First-principles data

formula & space group & case & method & isotropic shear modulus μ (Hill approximation) [GPa] & Hill Young's modulus EH [GPa] & C11 [GPa] & C12 [GPa] & C13 [GPa] & C33 [GPa] \\
\hline
In5NAs4 & I-4m2 & - & PET-OMat-S (machine-learned potential) & 27.23 & 70.26 & 98.89 & 26.96 & 43.62 & 75.85 \\
TaVC2 & P4/mmm, tetragonal & with the lattice vectors of TaNbC2 & PET-OMAD-S (machine-learned potential) & 140.9 & 344.3 & 398.7 & 123.9 & 97.40 & 417.6 \\